orthorhombic CaIn2Se4 (space group Cccm, orthorhombic), at T = 600 K | r2SCAN+rVV10 | 50% thermal conductivity accumulation frequency at 100 nm grain size: 41 cm^-1 | 90% thermal conductivity accumulation frequency at 100 nm grain size: 112 cm^-1
Yb2O2S (space group P-3m1) | r2SCAN meta-GGA | one-dimensional rms displacement of Yb atoms at 298 K: 0.064 Å | one-dimensional rms displacement of O atoms at 298 K: 0.074 Å | one-dimensional rms displacement of S atoms at 298 K: 0.074 Å
monoclinic MgMnO6Si2 (space group C2/c, monoclinic) | r2SCAN+U | specific heat at constant volume at 298 K: 0.718 J g⁻¹ K⁻¹
Cu2MgO3 (space group Pmmn) | r2SCAN meta-GGA | specific heat at constant volume at 298 K: 0.595 J g⁻¹ K⁻¹
orthorhombic beryllium hydroxide (space group P212121, orthorhombic) | r2SCAN meta-GGA | linear strain along a (%) per 1% increase in volume: 0.44 | percent change in lattice parameter b per 1% change in volume: 0.36 | percentage change in lattice constant c for a volume change of 1%: 0.20
Ba2Ag2HfSe5 (space group C2/m) | r2SCAN+rVV10 | average frequency weighted by the Ag partial VDOS: 74 cm^-1 | average frequency weighted by the Ba partial VDOS: 90 cm^-1 | average frequency weighted by the Hf partial VDOS: 95 cm^-1 | average frequency weighted by the Se partial VDOS: 134 cm^-1
tetragonal AsBeLi (space group P4/nmm, tetragonal) | r2SCAN meta-GGA | Be–As nearest-neighbor distance: 2.32 Å | Li–As nearest-neighbor distance: 2.65 Å
pyrite FeS2 (space group Pa-3) | r2SCAN meta-GGA | one-dimensional rms displacement of Fe atoms at 0 K: 0.034 Å | one-dimensional rms displacement of S atoms at 0 K: 0.041 Å
MoO3 (space group Cmcm) | r2SCAN+SOC (remark: The undoped crystal's own electrons and holes change the coefficient by 10 μV/K or more up to 10¹⁸ per cm³ at 300 K, up to 10²⁰ at 600 K and up to 10²⁰ at 900 K, and the second set's often at heavier doping and lower temperature too. Those values, of which some even have their sign reversed, hang on the gap, and on giving electrons and holes the same relaxation time. r2SCAN usually makes a gap too narrow. HSE06 gives these bands a gap of 1.10 eV) | thermoelectric power of the undoped crystal at room temperature: -424 μV/K | thermoelectric power of the undoped crystal at 600 K: -231 μV/K | thermoelectric power of the undoped crystal at 900 K: -173 μV/K
Sn3O4 (space group Pbam) | HSE06 hybrid DFT | high-frequency dielectric constant ε∞: 5.06 | refractive index n: 2.25 | linear birefringence: 0.427 | reflectance in the transparent region below the gap: 0.148 | electronic dipole polarizability: 15.9 Å³ per formula unit
tetragonal CrFeO6Te (space group P42nm, tetragonal), at T = 600 K | r2SCAN+U | third- to second-order force ratio F3/F2 in percent at classical thermal displacements: 19 | percent of heat-carrying phonon scattering due to four-phonon processes: 6 | wave-like tunneling share of κL in percent: 5
orthorhombic BaPRbS4 (space group Pnma, orthorhombic), at T = 300 K | r2SCAN+rVV10 | 50% thermal conductivity accumulation frequency at 100 nm grain size: 31 cm^-1 | 90% thermal conductivity accumulation frequency at 100 nm grain size: 220 cm^-1
tetragonal Ca2N2Zn (space group I4/mmm, tetragonal) | r2SCAN meta-GGA | VBM shift per unit temperature at room temperature excluding lattice expansion: 0.09 meV/K | zero-point shift ΔE_VBM without lattice expansion: 89 meV | electron–phonon renormalisation of the valence band maximum at room temperature with fixed lattice parameters: 99 meV
tetragonal BiCl4GaTe (space group I-4, tetragonal), 2p core orbital of gallium, reference: gallium, in space group 64 | r2SCAN meta-GGA | binding energy relative to the valence band maximum: 1116.98 eV | binding energy shift ΔEB: 0.58 eV | initial-state BE shift: -1.17 eV | core-level shift due to final-state effects: 1.75 eV
triclinic magnesium pyrosulfate (space group P-1, triclinic), electrons in the conduction band | r2SCAN+SOC | (PF/τ)_max (300 K): 3.3 ×10¹⁰ W/(m K² s) | (PF/τ)_max (600 K): 9.1 ×10¹⁰ W/(m K² s) | (PF/τ)_max (900 K): 16 ×10¹⁰ W/(m K² s)
luzonite-type In0.75Ga0.25As (space group P-43m, cubic), electrons in the conduction band | HSE06+SOC | S (600 K, doping 1e+18 cm⁻³): -181 μV/K | S (600 K, doping 1e+19 cm⁻³): -68 μV/K